Computed values

Calculations on (0001) cleavage with Cd replacing Ru atoms at the fracture plane in Ru (ruthenium) (P6_3/mmc) (3.95 Cd atoms/nm² (1 per 4 primitive surface cells), charge-neutral supercell, cleaved between atomic layers 2.13 Å apart) with PBEsol on rescaled r2SCAN geometries (remark: not checked against measurements; may be of another magnetic state) yield a relaxed cleavage energy (sum over both faces) of 4.63 J m⁻².
With PBEsol on rescaled r2SCAN geometries, we obtain for (100) cleavage with Cd replacing Mo atoms at the fracture plane in Mo (molybdenum) (Im-3m) (2.52 Cd atoms/nm² (1 per 4 primitive surface cells), charge-neutral supercell, cleaved between atomic layers 1.58 Å apart) (remark: not checked against measurements; may be of another magnetic state) a relaxed cleavage energy (sum over both faces) of 5.81 J m⁻².